Simulation summary

Q: What does r2SCAN give for Pd₁₃Be₁₁Ga₂ (No. 123)?
A: The E_form is -0.57 eV per atom.

Task: estimate the r2SCAN result for ThHfPd₆ (No. 194).
Answer: E_form -0.88 eV per atom

Task: estimate the r2SCAN+rVV10 result for Ag₆Be₂GaSn₂MoTe₁₂ (No. 42).
Answer: E_form -0.12 eV per atom

Task: estimate the r2SCAN result for zircon-type gadolinium orthovanadate.
Answer: E_form -3.25 eV per atom

In experiments on ZnS (sphalerite, F-43m), the formation enthalpy is -202.9 kJ/mol (298 K).
Task: estimate the rev-vdW-DF2 result for zinc(II) sulfide (No. 62).
Answer: E_form -0.73 eV per atom

Task: estimate the r2SCAN result for CaAl₂C₂ (No. 164).
Answer: E_form -0.36 eV per atom

Task: estimate the PBEsol result for Mg₃Pd₁₃Si₂ (No. 123).
Answer: E_form -0.57 eV per atom

Task: estimate the r2SCAN result for TaRu₄Al₄ (No. 65).
Answer: E_form -0.79 eV per atom